In$_3$Al$_6$CN$_8$ (P1, triclinic), two solute atoms far from each other
functional: r2SCAN
calculated largest spacing between adjacent energy levels near the Fermi level: 0.960 eV
calculated occupied-unoccupied gap: 0.365 eV

TiVO$_4$ (Cmmm, orthorhombic), (100) surface plane, thickness t = 12.9 Å
functional: MACE-MPA-0 (machine-learned potential)
surface energy γ: 0.24 J/m2